Calculated properties

Calculations on an O vacancy with one H 2.7 Å away (charge 0; as H on metal; the missing O was bonded to 2 In and 2 Ga; the metals nearest to the vacant site are In at 1.9 Å, Ga at 2.1 Å, In at 2.2 Å, Ga at 2.5 Å and Ga at 3.6 Å) in a-InGaO (In:Ga = 2:1) with r2SCAN meta-GGA (remark: not checked against measurements; a learned potential made the glass; this form is never the stable one in HSE06) yield an rms EPR linewidth ΔB$_{rms}$ (whole pattern, In, Ga and H hyperfine structure) of 315.5 mT, a residual In, Ga and H hyperfine-induced ESR width without the dominant nucleus (SD of the full spectrum about its centre) of 26.8 mT and a spin delocalization (participation ratio, fraction of the ~180-atom cell) of 0.050.

Calculations on an O vacancy holding one H (charge 0; as H on metal; the missing O was bonded to 4 In; nearest metals In at 2.0 Å, In at 2.3 Å, In at 2.4 Å, Ga at 3.4 Å and Ga at 3.6 Å) in a-InGaO (In:Ga = 1:2) with LAK on r2SCAN geometries (remark: not checked against measurements; a learned potential made the glass; it may ionize in a larger cell; this form is never the stable one in HSE06) yield an rms EPR linewidth ΔB$_{rms}$ (whole pattern, In, Ga and H hyperfine structure) of 334.4 mT, a residual In, Ga and H hyperfine-induced ESR width without the dominant nucleus (SD of the full spectrum about its centre) of 62.5 mT and a spin delocalization (participation ratio, fraction of the ~180-atom cell) of 0.132.

With LAK on r2SCAN geometries, we obtain for an O vacancy with one H 3.5 Å away (charge 0; as H on metal; the missing O was bonded to 1 In, 1 Ga and 2 Zn; the metals nearest to the vacant site are Zn at 1.6 Å, Ga at 2.1 Å, Zn at 2.2 Å, Zn at 2.2 Å and Zn at 3.6 Å) in non-crystalline InGaZnO$_{4}$ (remark: not checked against measurements; a learned potential made the glass; this form is never the stable one in HSE06) an rms EPR linewidth ΔB$_{rms}$ (whole pattern, In, Ga and H hyperfine structure) of 8.9 mT, a residual In, Ga and H hyperfine-induced ESR width without the dominant nucleus (SD of the full spectrum about its centre) of 4.9 mT and a spin delocalization (participation ratio, fraction of the ~170-atom cell) of 0.088.

Calculations on an O vacancy holding one H (charge 0; as H on metal; the missing O was bonded to 1 In, 2 Ga and 1 Zn; nearest metals Ga at 1.9 Å, Zn at 2.1 Å, Ga at 2.5 Å, In at 2.7 Å and Ga at 3.3 Å) in amorphous phase of In-Ga-Zn-O with 2:3:1 cation stoichiometry with r2SCAN meta-GGA (remark: not checked against measurements; a learned potential made the glass; it may ionize in a larger cell; this form is never the stable one in HSE06) yield an rms EPR linewidth ΔB$_{rms}$ (whole pattern, In, Ga and H hyperfine structure) of 79.7 mT, a residual In, Ga and H hyperfine-induced ESR width without the dominant nucleus (SD of the full spectrum about its centre) of 52.3 mT and a spin delocalization (participation ratio, fraction of the ~170-atom cell) of 0.057.

With HSE06 on r2SCAN geometries, we obtain for an O vacancy holding one H (charge 0; as H on metal; the missing O was bonded to 1 Ga and 2 Zn; nearest metals Zn at 1.2 Å, Ga at 1.7 Å, Zn at 2.5 Å, Zn at 3.3 Å and Ga at 3.4 Å) in a-GaZnO (Ga:Zn = 1:2) (remark: not checked against measurements; a learned potential made the glass; it may ionize in a larger cell; this form is never the stable one in HSE06) an rms EPR linewidth ΔB$_{rms}$ (whole pattern, In, Ga and H hyperfine structure) of 75.8 mT, a residual In, Ga and H hyperfine-induced ESR width without the dominant nucleus (SD of the full spectrum about its centre) of 3.6 mT and a spin delocalization (participation ratio, fraction of the ~160-atom cell) of 0.041.

Calculations on an O vacancy holding one H (charge 0; as H on metal; the missing O was bonded to 1 Ga and 2 Zn; nearest metals Zn at 1.6 Å, Ga at 1.9 Å, Zn at 1.9 Å, Ga at 3.3 Å and Ga at 3.4 Å) in a-GaZnO (Ga:Zn = 1:1) with HSE06 on r2SCAN geometries (remark: not checked against measurements; a learned potential made the glass; this form is never the stable one in HSE06) yield an rms EPR linewidth ΔB$_{rms}$ (whole pattern, In, Ga and H hyperfine structure) of 129.4 mT, a residual In, Ga and H hyperfine-induced ESR width without the dominant nucleus (SD of the full spectrum about its centre) of 5.8 mT and a spin delocalization (participation ratio, fraction of the ~160-atom cell) of 0.028.